DFT results

[PBEsol] Hf₃InN₄ (hafnium indium nitride) (space group Pm3̄m): mean density of states in a window of roughly ±0.4 eV centred on E_F = 0.275 states/eV per atom
[PBEsol] HfSnO₄ (hafnium tin oxide) (space group I4₁md): average volume per atom = 12.3 Å³/atom
[PET-OMAD-S+D3(BJ) (machine-learned potential)] ordered Cd₀.₅Zn₀.₅S₀.₅Se₀.₅(112̄0) surface (space group R3m), 6.1 Å thin film: specific surface energy = 0.67 J/m²
[GLLB-SC] HfSSe (space group C2/m), sheet, 1 layer: hole effective mass m_h* harmonically averaged over directions = 0.228 m_0
[r²SCAN] Mg₃Sb₂P₄ (space group P4̄3m): mean density of states in a window of roughly ±0.4 eV centred on E_F = 0.225 states/eV per atom
[PBE] ordered Cd₀.₂₅Hg₀.₂₅Zn₀.₅S (space group Cm): electron effective mass m* = 0.13 m_0
[PBE+D4] ordered Cd₀.₂Mg₀.₈O (space group Cm): electron effective mass m* = 0.31 m_0
[PBEsol] zinc-blende FeN (space group F-43m), (110) surface, 7.4 Å film (remark: doubtful): workfunction = 5.11 eV
[HSE06@PBE] MoSeTe, free-standing 2D crystal: computed band gap = 1.71 eV
[PBE] rock-salt zinc oxide(001) surface, 13.0 Å thin film: IP = 5.20 eV; vs experiment: ZnO (P63mc): ionisation energy = 7.82 eV (photoemission threshold)
[PBE] Al₃N₂P (space group P3m1), C_{N} (site 4 of 4), C doping level: 8.33%: mean density of states in a window of roughly ±0.4 eV centred on E_F = 0.068 states/eV per atom
[r2SCAN+rVV10] CsCl-type AlIr(110) surface, 19.0 Å thin film: workfunction = 5.14 eV
[PBEsol] ordered Rb₀.₅Na₀.₅HO (space group Pm), Ag_{Na}, 1 of 6 replaced: average bond length at the dopant site (3 nearest neighbors) = 2.158 Å, volume change per atom = -5.211 %
[PBEsol] InGaO₃ (indium gallium oxide) (space group R32), Sn_{In}, 1 of 8 replaced (remark: doubtful: it includes the strain energy of another functional's geometry): substitutional energy = 0.70 eV
[PBE] scheelite-type hafnium germanate, neutral Ge_{Hf}, pure-element reservoirs, 24-atom supercell (remark: doubtful: it includes the strain energy of another functional's geometry): formation energy E_f = 8.41 eV
[vdW-DF-cx] Heusler AlRu₂Nb: computed band gap = 0.00 eV